Computed values

[vdW-DF-C09] Al4IrNi2Co (space group Pmmm, #47): density of states N(E) averaged over approximately EF ± 0.2 eV = 0.457 states/eV per atom
[r2SCAN] Cu2OSe (space group I-42d, #122): density of states N(E) averaged over approximately EF ± 0.2 eV = 0.890 states/eV per atom
[r2SCAN] FePdAl2 (space group P4/mmm): density of states N(E) averaged over approximately EF ± 0.2 eV = 0.223 states/eV per atom, average band velocity magnitude at EF = 5.994 10⁵ m/s
[r2SCAN+D3(BJ)-ATM] CuTa (space group P-6m2, #187): density of states N(E) averaged over approximately EF ± 0.2 eV = 0.578 states/eV per atom, average band velocity magnitude at EF = 5.101 10⁵ m/s, unscreened plasma energy averaged over polarisation directions = 5.480 eV, in-plane Drude plasma frequency = 5.581 eV, ħω_p,c = 5.270 eV, product of resistivity and electron mean free path, averaged over directions = 9.837 10⁻¹⁶ Ω m²
[WC] K2AlF6 (space group P-3m1): density of states N(E) averaged over approximately EF ± 0.2 eV = 1.417 states/eV per atom, modulus of rigidity (Hill average) = 13.90 GPa, Hill-averaged Young's modulus = 36.45 GPa, C11 = 62.07 GPa, C12 = 24.99 GPa, C13 = 22.73 GPa
[LDA] VCdCu2S2Se2 (space group Fmm2, #42): density of states N(E) averaged over approximately EF ± 0.2 eV = 0.384 states/eV per atom, spin polarization ratio near the Fermi energy = 96.57 %, maximum site-projected spin moment = 1.007 μ_B
[rMS-RPBEl] CuSiSO2 (space group Pmc21, #26), at 1 GPa: density of states N(E) averaged over approximately EF ± 0.2 eV = 0.302 states/eV per atom, spin polarization ratio near the Fermi energy = -72.87 %
[OFR2] Hf4AsGeN2 (space group P-6m2, #187), on the lattice of Hf4AuGeN2: density of states N(E) averaged over approximately EF ± 0.2 eV = 0.358 states/eV per atom
[LDA] α-WP2, +1.5% biaxial strain in the (100) plane: density of states N(E) averaged over approximately EF ± 0.2 eV = 0.302 states/eV per atom
[HSE06] MoZrSe3Te (space group P3m1, #156): density of states N(E) averaged over approximately EF ± 0.2 eV = 0.235 states/eV per atom
[optB88-vdW] Nb2WC3 (space group Cm, #8): density of states N(E) averaged over approximately EF ± 0.2 eV = 0.643 states/eV per atom
[rVV10] AlInSe2Te (space group Cm, #8), -0.8% biaxial strain in the (001) plane: density of states N(E) averaged over approximately EF ± 0.2 eV = 0.120 states/eV per atom, strain-induced change in total energy = 1.093 meV per atom, average in-plane normal stress (+ tensile, − compressive) = -0.787 GPa
[r2SCAN+rVV10] ZnCoZr (space group Cmcm, #63): density of states N(E) averaged over approximately EF ± 0.2 eV = 0.541 states/eV per atom
[TM] CuAl2-type In2Cu: density of states N(E) averaged over approximately EF ± 0.2 eV = 0.347 states/eV per atom
[LDA] Hg2Ag3 (space group C2/m): density of states N(E) averaged over approximately EF ± 0.2 eV = 0.264 states/eV per atom
[BEEF-vdW] PtCoSi4 (space group P4/mmm, #123), at 6 GPa: density of states N(E) averaged over approximately EF ± 0.2 eV = 0.212 states/eV per atom
[PBEsol] Al3Co2Cu (space group P4/mmm, #123), on the lattice of AgCo2Al3: density of states N(E) averaged over approximately EF ± 0.2 eV = 0.449 states/eV per atom
[PBEsol+D3(BJ)] InTeS (space group Cmcm, #63), at 1.5 GPa: density of states N(E) averaged over approximately EF ± 0.2 eV = 0.221 states/eV per atom
[r2SCAN] AlRhMo6 (space group Pm-3, #200) (remark: doubtful: the average over energy may be far from the value at the Fermi level itself, and can even change the other way): density of states N(E) averaged over approximately EF ± 0.2 eV = 0.958 states/eV per atom
[PBEsol] MnCr2Ta (space group F-43m, #216): density of states N(E) averaged over approximately EF ± 0.2 eV = 0.675 states/eV per atom, average band velocity magnitude at EF = 2.419 10⁵ m/s, modulus of rigidity (Hill average) = 110.8 GPa, Hill-averaged Young's modulus = 291.1 GPa, C11 = 487.9 GPa, C12 = 146.7 GPa
[PBEsol] AuBa2 (space group R-3m, #166), on the lattice of Ba2Pt: density of states N(E) averaged over approximately EF ± 0.2 eV = 0.929 states/eV per atom, average band velocity magnitude at EF = 3.803 10⁵ m/s, unscreened plasma energy averaged over polarisation directions = 3.156 eV, in-plane Drude plasma frequency = 2.970 eV, ħω_p,c = 3.498 eV, product of resistivity and electron mean free path, averaged over directions = 21.11 10⁻¹⁶ Ω m²
[r2SCAN] GaTaSc (space group P4/nmm, #129) (remark: doubtful): density of states N(E) averaged over approximately EF ± 0.2 eV = 0.454 states/eV per atom
[PBEsol] Pt2PdFe (space group P4/mmm, #123), +1.5% uniaxial strain along [110], other dimensions held: density of states N(E) averaged over approximately EF ± 0.2 eV = 1.066 states/eV per atom, average band velocity magnitude at EF = 2.809 10⁵ m/s, maximum site-projected spin moment = 3.277 μ_B, strain-induced change in total energy = 3.765 meV per atom, uniaxial stress (+ tensile, − compressive) = 5.441 GPa
[r2SCAN+rVV10] Co2CaBP (space group I4mm, #107): density of states N(E) averaged over approximately EF ± 0.2 eV = 0.326 states/eV per atom